DFT results

compound	space group	theory	remark	result
BCo$_{3}$FeY	P6/mmm	r²SCAN	Frozen waves, with the older PAW data and other k-points and smearing, don't reproduce the mode at 39 cm⁻¹, so its frequency and any shift are doubtful	pressure coefficient of the highest-frequency mode 5.9 cm-1/GPa; Grueneisen coefficient of the highest-lying vibrational mode 1.56; lowest mode Grüneisen parameter γ$_{i}$, excluding modes below 50 cm-1 0.3
Mn2Co21B6	Fm-3m	r²SCAN	-	pressure coefficient of the highest-frequency mode 4.5 cm-1/GPa; Grueneisen coefficient of the highest-lying vibrational mode 1.61